Simulation summary

CCSD(T)//PBE0-D3(BJ) gives the gas-phase reaction CH3CH2NCH2 → C2H4 + CH2NH (remark: not checked against measurements) a heat of reaction, ΔH, at 298 K of 87.4 kJ mol⁻¹.
ωB97M-V//ωB97X-D3(BJ) gives the gas-phase protolysis Rh(EtCp)(CO)2 + HBr → RhBr(CO)2 + EtCpH (EtCpH: 1-ethylcyclopentadiene) (remark: this method missed its lab check on transition metals' reaction enthalpies) a reaction enthalpy ΔHr (298 K) of 82.1 kJ mol⁻¹, a molar Gibbs energy change on reaction at 100 °C and a pressure of 1 bar of 65.1 kJ mol⁻¹, a molar Gibbs energy change on reaction at 200 °C and a pressure of 1 bar of 60.5 kJ mol⁻¹, a molar Gibbs energy change on reaction at 300 °C and a pressure of 1 bar of 56.1 kJ mol⁻¹ and a molar Gibbs energy change on reaction at 400 °C and a pressure of 1 bar of 51.8 kJ mol⁻¹.
ωB97M-V//ωB97X-D3(BJ) predicts that the protolytic elimination of HCl from WCl5 + H2O2 to form W(OOH)Cl4 in the gas phase (remark: this method missed its lab check on transition metals' reaction enthalpies; strong spin-orbit coupling is left out) has a reaction enthalpy ΔHr (298 K) of -28.4 kJ mol⁻¹, a molar Gibbs energy change on reaction at 100 °C and a pressure of 1 bar of -23.3 kJ mol⁻¹, a molar Gibbs energy change on reaction at 200 °C and a pressure of 1 bar of -22.3 kJ mol⁻¹, a molar Gibbs energy change on reaction at 300 °C and a pressure of 1 bar of -21.5 kJ mol⁻¹ and a molar Gibbs energy change on reaction at 400 °C and a pressure of 1 bar of -20.9 kJ mol⁻¹.
r2SCAN-D4//ωB97X-D3(BJ) gives the abstraction IrF6(g) + GeH3(g) → IrF5(g) + GeH3F(g) (remark: the same calculation in ωB97M-V missed its lab check on transition metals' reaction enthalpies; a ground state's spin is unsure; strong spin-orbit coupling is left out) a reaction enthalpy ΔHr (298 K) of -132.2 kJ mol⁻¹.
PW6B95-D3(BJ)//ωB97X-D3(BJ) predicts that the gas-phase insertion W(CH3)6 + SiF2 → W(SiF2CH3)(CH3)5 (remark: the same calculation in ωB97M-V missed its lab check on transition metals' reaction enthalpies) has a reaction enthalpy ΔHr (298 K) of -212.3 kJ mol⁻¹.
r2SCAN-D4//ωB97X-D3(BJ) predicts that the vapor-phase protolysis MoO2I2 + CH3CH(CH3)OH -> MoO2(CH3CH(CH3)O)I + HI (remark: the same calculation in ωB97M-V missed its lab check on transition metals' reaction enthalpies) has a reaction enthalpy ΔHr (298 K) of -5.5 kJ mol⁻¹.
PBE0-D3(BJ)//ωB97X-D3(BJ) gives the protolytic elimination of CH4 from Si(CH3)3(OH) + H2O to form Si(CH3)2(OH)2 in the gas phase a reaction enthalpy ΔHr (298 K) of -109.5 kJ mol⁻¹.
r2SCAN-D4//ωB97X-D3(BJ) gives the gas-phase ligand exchange Cu(hfac)(cod) + BH3 → CuH(cod) + BH2OC(CF3)(CHC(CF3)(O)) (cod: 1,5-cyclooctadiene, hfac: hexafluoroacetylacetonate) (remark: not checked against measurements) a reaction enthalpy ΔHr (298 K) of 38.1 kJ mol⁻¹.